First-principles data

crystal  space group  functional  result
intermetallic MgHf2ZrRh4  R-3m, No. 166  r2SCAN  unscreened plasma energy of free electrons 4.87 eV; least unscreened plasma energy over polarisations 4.79 eV; lowest plasmon 12.58 eV; sunlight absorbed by an opaque piece 47 %; daylight through a 10 nm film 42 %; width of hyperbolic range 0.00 eV
intermetallic Y4ScIn5  P4/mmm, No. 123  r2SCAN  resistivity times mean free path along worst axis 42.9 ×10⁻¹⁶ Ω m²
intermetallic Pt6CuGa2  P42/mnm, No. 136  r2SCAN  mean Bader charge (Pt) -0.39 e; mean Bader charge (Cu) 0.40 e; mean Bader charge (Ga) 0.96 e
intermetallic Sn8Bi  I4/mmm, No. 139  r2SCAN  width of hyperbolic range 0.00 eV; mean interband ε2 from 800 to 2500 nm 43
Ca3MgMnO6 (calcium magnesium manganese oxide)  R-3c, No. 167  r²SCAN+U  field gradient Vzz (O) 5.67 ×10²¹ V/m²; field gradient's asymmetry (O) 0.19; quadrupole coupling size (O) 3.51 MHz; highest NQR line (O) 1.05 MHz
Nb2InC MAX phase  -  r2SCAN  plasma frequency 4.19 eV; rms Fermi velocity 4.99 ×10⁵ m/s; resistivity times mean free path 15.0 ×10⁻¹⁶ Ω m²; lowest plasma frequency 3.04 eV; highest plasma frequency 4.66 eV; resistivity times mean free path along best axis 12.7 ×10⁻¹⁶ Ω m²
CaAg6Cl8 (calcium silver chloride)  P-3, No. 147  r²SCAN+rVV10  nearest neighbours (Ag–Cl) 2.49 Å; nearest neighbours (Ca–Cl) 2.74 Å
intermetallic Sc2Mn3Ru  P63/mmc, No. 194  r2SCAN  permittivity at 633 nm (ε1) -2.0; permittivity at 633 nm (ε2) 25
YIrCuSi2 (yttrium iridium copper silicide)  I-4m2, No. 119  r2SCAN  interband ε2 (0.5 eV) 54; interband ε2 (0.75 eV) 50; interband ε2 (1 eV) 42; interband ε2 (1.25 eV) 27; interband ε2 (1.5 eV) 16; interband ε2 (2 eV) 11
tetragonal Na3SbS4  P-421c  r2SCAN  mean Bader charge (Na) 0.87 e; mean Bader charge (Sb) 1.64 e; mean Bader charge (S) -1.07 e
CsPH  P1  r²SCAN+rVV10 shifted to the HSE06 gap  refractive index at 589 nm (at 35° from c) 1.91; refractive index at 589 nm (at 7° from a) 1.94; refractive index at 589 nm (at 43° from b) 2.15
Ca6Bi3P (calcium bismuth phosphide)  C2/m, No. 12  r²SCAN+rVV10  distance to the next valence band 0.00 eV
Nb2PtSe2S4  C2/m, No. 12  r²SCAN+rVV10  calculated band gap with spin-orbit coupling 0.00 eV
Hf2Co2Pt2ZnAl  P-4m2, No. 115  r2SCAN  mean Bader basin volume (Hf) 12.4 Å³; mean Bader basin volume (Co) 14.5 Å³; mean Bader basin volume (Pt) 24.2 Å³; mean Bader basin volume (Zn) 12.4 Å³; mean Bader basin volume (Al) 7.2 Å³
intermetallic Sc2MgPd4Sn  R-3m, No. 166  r2SCAN  field gradient's asymmetry (Sn) 0.00
Ba3Au4Ge2 (barium gold germanide)  C2/m, No. 12  r2SCAN  electrons per atom (filled shells, Ba 5p) 6.0; band centre from the Fermi level (filled shells, Ba 5p) -13.63 eV; electrons per atom (filled shells, Au 5d) 9.7; band centre from the Fermi level (filled shells, Au 5d) -4.47 eV; electrons per atom (filled shells, Ge 4s) 1.7; band centre from the Fermi level (filled shells, Ge 4s) -8.07 eV